Q: What does HSE06 hybrid DFT give for Mo on Si's site in 4H-SiC [P63mc] (on the 2a site with 4 C neighbours at a mean 1.88 Å) (remark: a charge may not be stable)?
A: The minimum stable charge state is -1 e.

Task: estimate the r2SCAN with HSE06 band edges result for the point defect Cr_i in alpha-aluminium trifluoride [R-3c, No. 167] (remark: a lower state may be missing; a charge may not be stable; the guest may have taken a host atom's site).
Answer: minimum stable charge state -2 e

Task: estimate the r2SCAN with HSE06 band edges result for interstitial N in rhombohedral YOF [R-3m] (remark: a lower state may be missing; the guest may have taken a host atom's site; a further charge may be stable).
Answer: minimum stable charge state -3 e

Q: What does r2SCAN with HSE06 band edges give for the point defect Ag_Ge in zinc blende Ge0.5Si0.5 [F-43m, No. 216] (remark: a charge may not be stable; a further charge may be stable)?
A: The minimum stable charge state is -2 e.

Q: What does HSE06 hybrid DFT give for interstitial Cl in Al7BN8 [Cm] (an ordered alloy) (remark: a lower state may be missing; this method missed its lab check)?
A: The minimum stable charge state is -1 e.

Task: estimate the DD-RSH-CAM result for the point defect Zn_Ta in B-ditantalum pentoxide [C2/c, No. 15] (remark: a further charge may be stable).
Answer: minimum stable charge state -3 e

Task: estimate the DD-RSH-CAM result for the point defect C_i in zinc telluride (ZnTe) (remark: a lower state may be missing; this method missed its lab check).
Answer: minimum stable charge state -2 e

Q: What does DD-RSH-CAM give for Au on In's site in ZnInGaO4 [R3m] (remark: a charge may not be stable)?
A: The minimum stable charge state is -2 e.